Calculated properties

In experiments on HoAgTe2 (trigonal, CuScS2 type, P3m1), the density is 7.8 g/cm³ (X-ray). HoAgTe2 (P-42_1m, #113) was studied in DFT-HSE06, where its density equals 7.44 g/cm³ and its energy above competing phases equals -7 meV/atom.

Within DFT-r2SCAN, the (001) surface of Bi2S6O21 (P-1) is found to have an ionization potential of 9.30 eV.

Within DFT-r2SCAN, Ne_i in monoclinic Nb6C5 (C2/m, #12) is found to have a binding energy of one added Ne atom of -4.58 eV, a volume that one added Ne atom takes up of 11.7 Å³ and a change of the cell's net moment with one Ne atom added of 0.00 μB.

Cu_Ti in TiGeO4 (Cmmm, #65) was studied in the study of a defect (r²SCAN, against HSE06's band edges), where its defect's formation energy in mid-gap, under the growth that favours it equals 1.68 eV.